We ran GGA-PBEsol on substitutional As on the S site (As$_\text{S}$) in MnHgC$_{4}$N$_{4}$S$_{4}$ in I$\bar{4}$ (1-in-8 replacement) and found that its total spin moment m$_{s}$ of the cell is 11 Bohr magnetons and its maximum site-projected spin moment is 3.857 Bohr magnetons. We ran DD-r2SCANH on As substituting for Se in BeSe in P-3m1 (1 in 18) (remark: doubtful) and found that its total spin moment m$_{s}$ of the cell is 0.000 Bohr magnetons and its maximum site-projected spin moment is 0.000 Bohr magnetons. We ran HSE on a neutral O monovacancy (v$_\text{O}$) in UV$_{2}$O$_{6}$ (uranium vanadium oxide) in P$\bar{3}$1m (27-site supercell) and found that its total spin moment m$_{s}$ of the cell is 14 Bohr magnetons and its maximum site-projected spin moment is 1.422 Bohr magnetons. We ran r²SCAN on substitutional Nb on the Cu site (Nb$_\text{Cu}$) in delafossite LaCuO$_{2}$ (1-in-8 replacement) and found that its total spin moment m$_{s}$ of the cell is 2 Bohr magnetons and its maximum site-projected spin moment is 1.404 Bohr magnetons. We ran HSE on a neutral P vacancy (next to 1 Ga and 3 In) in In4GaP2As3 in P1 (30-atom cell) (remark: doubtful) and found that its total spin moment m$_{s}$ of the cell is 0.000 Bohr magnetons and its maximum site-projected spin moment is 0.000 Bohr magnetons. We ran r²SCAN on Mg substituting for Cu (site 1 of 2) in Cu2NiSnO4 in P2/m (1 in 8) (remark: doubtful: the moment doesn't fit the electron count, so bands are partly filled on this k-mesh) and found that its total spin moment m$_{s}$ of the cell is 7.833 Bohr magnetons and its maximum site-projected spin moment is 1.660 Bohr magnetons. When a neutral Cl interstitial (Cl$_\text{i}$) in RbBeCl$_{3}$ (rubidium beryllium chloride) in C2/m (30-site supercell) is calculated with GGA-PBEsol, the total spin moment m$_{s}$ of the cell is 1 Bohr magnetons and the maximum site-projected spin moment is 0.322 Bohr magnetons. We ran vdW-DF on Ti substituting for Ge in hexagonal GeSb4Te7 in P-3m1 (1 in 4) (remark: doubtful: the moment doesn't fit the electron count, so bands are partly filled on this k-mesh) and found that its total spin moment m$_{s}$ of the cell is 1.819 Bohr magnetons and its maximum site-projected spin moment is 1.461 Bohr magnetons. When substitutional Mn on the Ag site (Mn$_\text{Ag}$) (next to 3 Ag and 5 Te) in Ag$_{2}$Te$_{2}$Se in P$\bar{1}$ (1-in-12 replacement) is calculated with GGA-PBEsol (remark: doubtful: the moment doesn't fit the electron count, so bands are partly filled on this k-mesh), the total spin moment m$_{s}$ of the cell is 4.221 Bohr magnetons and the maximum site-projected spin moment is 3.960 Bohr magnetons. When substitutional Ni on the W site (Ni$_\text{W}$) in triclinic CuWO$_{4}$ in P$\bar{1}$ (1-in-4 replacement) is calculated with PBEsol+U (remark: not the ground state), the total spin moment m$_{s}$ of the cell is 3.975 Bohr magnetons and the maximum site-projected spin moment is 0.761 Bohr magnetons. We ran r2SCAN+rVV10 on substitutional Ga on the Hg site (Ga$_\text{Hg}$) (site 1 of 2) in Hg$_{3}$ZrSe$_{2}$Cl$_{6}$ in P2$_{1}$/c (with 8.33% gallium) and found that its total spin moment m$_{s}$ of the cell is 1 Bohr magnetons and its maximum site-projected spin moment is 0.253 Bohr magnetons. We ran r²SCAN on a neutral Mn monovacancy (V$_\text{Mn}$) in TiMnO$_{4}$ (titanium manganese oxide) in P2/c (24-site supercell) (remark: not the ground state) and found that its total spin moment m$_{s}$ of the cell is 5 Bohr magnetons and its maximum site-projected spin moment is 2.491 Bohr magnetons. When a neutral K vacancy in KAt in Fm-3m (32-atom cell) is calculated with mBEEF, the total spin moment m$_{s}$ of the cell is 1.003 Bohr magnetons and the maximum site-projected spin moment is 0.103 Bohr magnetons. When substitutional Mn on the Ta site (Mn$_\text{Ta}$) in Ta$_{2}$O$_{5}$ (tantalum oxide) in Cmmm (1-in-12 replacement) is calculated with GGA-PBEsol, the total spin moment m$_{s}$ of the cell is 2 Bohr magnetons and the maximum site-projected spin moment is 1.801 Bohr magnetons. When Te substituting for Cu in CuBS2 in I-42d (1 in 8) is calculated with LDA (remark: doubtful), the total spin moment m$_{s}$ of the cell is 0.240 Bohr magnetons and the maximum site-projected spin moment is 0.109 Bohr magnetons. We ran r²SCAN on neutral interstitial H (H$_\text{i}$) in CsLaPbF$_{6}$ (cesium lanthanum lead fluoride) in P3 (27-site supercell) and found that its total spin moment m$_{s}$ of the cell is 1 Bohr magnetons and its maximum site-projected spin moment is 0.119 Bohr magnetons. We ran MVS on substitutional Al on the Si site (Al$_\text{Si}$) (site 1 of 2) in keatite (SiO$_{2}$) (1-in-12 replacement) and found that its total spin moment m$_{s}$ of the cell is 1.005 Bohr magnetons and its maximum site-projected spin moment is 0.145 Bohr magnetons. We ran PBEsol+SOC on Ti substituting for In in Cu2InAlS2Se2 in P1 (1 in 4) and found that its total spin moment m$_{s}$ of the cell is 0.989 Bohr magnetons, its maximum site-projected spin moment is 0.831 Bohr magnetons and its maximum absolute m$_{orb}$ over all atomic sites is 0.029 Bohr magnetons. We ran r²SCAN on substitutional Pt on the Mg site (Pt$_\text{Mg}$) (site 2 of 2) in Mg$_{2}$SiO$_{4}$ in P$\bar{3}$m1 (with 6.25% platinum) and found that its total spin moment m$_{s}$ of the cell is 2 Bohr magnetons and its maximum site-projected spin moment is 1.300 Bohr magnetons. We ran r²SCAN on substitutional Pt on the Zn site (Pt$_\text{Zn}$) in ZnTe (zinc telluride) in F$\bar{4}$3m (1-in-16 replacement) (remark: doubtful) and found that its total spin moment m$_{s}$ of the cell is 0.250 Bohr magnetons and its maximum site-projected spin moment is 0.079 Bohr magnetons. When substitutional N on the O site (N$_\text{O}$) (site 1 of 3) in MgLa$_{2}$HfO$_{6}$ (magnesium lanthanum hafnium oxide) in P2$_{1}$/c (1-in-24 replacement) is calculated with vdW-DF, the total spin moment m$_{s}$ of the cell is 1 Bohr magnetons and the maximum site-projected spin moment is 0.758 Bohr magnetons. We ran GGA-PBEsol on substitutional Bi on the Te site (Bi$_\text{Te}$) in Mg$_{2}$Cd$_{2}$S$_{3}$Te in R3m (1-in-4 replacement) (remark: doubtful: the moment doesn't fit the electron count, so bands are partly filled on this k-mesh) and found that its total spin moment m$_{s}$ of the cell is 0.630 Bohr magnetons and its maximum site-projected spin moment is 0.194 Bohr magnetons. When substitutional As on the S site (As$_\text{S}$) in Be$_{2}$SSe in P$\bar{4}$m2 (1-in-16 replacement) is calculated with r²SCAN, the total spin moment m$_{s}$ of the cell is 1 Bohr magnetons and the maximum site-projected spin moment is 0.271 Bohr magnetons. When a neutral Ba vacancy (10-fold site) in NaBa2Ni3O6 in Fmmm (24-atom cell) is calculated with r²SCAN, the total spin moment m$_{s}$ of the cell is 4 Bohr magnetons and the maximum site-projected spin moment is 0.597 Bohr magnetons. When substitutional Cu on the Cd site (Cu$_\text{Cd}$) (site 2 of 2) in BeCd$_{3}$O$_{4}$ (beryllium cadmium oxide) in Pmn2$_{1}$ (1-in-12 replacement) is calculated with GGA-PBEsol, the total spin moment m$_{s}$ of the cell is 1.022 Bohr magnetons and the maximum site-projected spin moment is 0.572 Bohr magnetons. We ran rVV10 on a neutral H monovacancy (V$_\text{H}$) in LiOH in P4/nmm (24-site supercell) and found that its total spin moment m$_{s}$ of the cell is 1 Bohr magnetons and its maximum site-projected spin moment is 0.746 Bohr magnetons. When a neutral Cu-on-Ga antisite (Cu$_\text{Ga}$) in CuHg$_{2}$GaSe$_{4}$ (copper mercury gallium selenide) in I$\bar{4}$2m (32-site supercell) is calculated with LDA (remark: doubtful), the total spin moment m$_{s}$ of the cell is 0.235 Bohr magnetons and the maximum site-projected spin moment is 0.023 Bohr magnetons. We ran r2SCAN+rVV10 on substitutional As on the P site (As$_\text{P}$) in dittmarite-type KH$_{2}$CoPO$_{5}$ (1-in-4 replacement) and found that its total spin moment m$_{s}$ of the cell is 12 Bohr magnetons and its maximum site-projected spin moment is 2.649 Bohr magnetons. We ran mBEEF on substitutional N on the O site (N$_\text{O}$) in Ba$_{2}$ScAuO$_{6}$ (barium scandium gold oxide) in Fm$\bar{3}$m (1-in-24 replacement) and found that its total spin moment m$_{s}$ of the cell is 1 Bohr magnetons and its maximum site-projected spin moment is 0.615 Bohr magnetons. When substitutional P on the S site (P$_\text{S}$) (site 1 of 3) in BeLa$_{3}$LuS$_{7}$ (beryllium lanthanum lutetium sulfide) in P6$_{3}$ (1-in-14 replacement) is calculated with r²SCAN (remark: doubtful), the total spin moment m$_{s}$ of the cell is 0.999 Bohr magnetons. We ran HSE on substitutional Sb on the vanadium site (Sb$_\text{V}$) in Cs$_{2}$VBr$_{6}$ (cesium vanadium bromide) in Fm$\bar{3}$m (1-in-4 replacement) and found that its total spin moment m$_{s}$ of the cell is 4 Bohr magnetons and its maximum site-projected spin moment is 1.389 Bohr magnetons. We ran N12 on substitutional Co on the Ca site (Co$_\text{Ca}$) in CaV$_{2}$O$_{5}$ (calcium vanadium oxide) in P2$_{1}$/m (1-in-4 replacement) (remark: doubtful: the moment doesn't fit the electron count, so bands are partly filled on this k-mesh) and found that its total spin moment m$_{s}$ of the cell is 2.796 Bohr magnetons and its maximum site-projected spin moment is 2.244 Bohr magnetons.